[optB88-vdW] Ca2Pt4ZnSi3 (P-4m2), Ag substituting for Pt (site 2 of 3), 1 in 16: density of states within about 0.4 eV of the Fermi level = 0.488 states/eV per atom